Computed values

Crystal  Symmetry  System  Method  Remark  Result
dinickel silicide  Pnma  randomly distributed substitutional Cl on Si sites, defect-to-lattice-site ratio 6.2:100, corresponding to 19% of the silicon positions  PBEsol  many defects may have changed form on relaxing  shortest Cl–Cl distance 2.76 Å; minimum Cl–Si nearest-neighbor distance 2.96 Å; minimum Cl–Ni nearest-neighbor distance 2.14 Å; shortest Si–Si distance 2.84 Å; minimum Si–Ni nearest-neighbor distance 2.20 Å; shortest Ni–Ni distance 2.36 Å
uncoated rutile-phase GeO$_2$(110)  -  ordered monolayer of the amine C12H27N (R-NH2 → RNH2*, R = dodecyl), molecular coverage 4.2 nm⁻², 3 per periodic cell  rev-vdW-DF2  not checked against measurements; sensitive to the slab's thickness; not every molecule is bonded to the surface  monolayer formation energy per molecule from the uncoated substrate and the vapor (negative values favorable) -2.31 eV; area-normalized reaction energy with respect to the uncoated substrate and the vapor (negative values favorable) -9.7 eV/nm²